When In3AlBi4 (I-42m) is calculated with r2SCAN+rVV10, the rigidity modulus is 19 GPa and the modulus of elasticity is 49 GPa. We ran r2SCAN+rVV10 on CdTh₅Se₄ (#87) and found that its calculated Eg is 0.00 eV.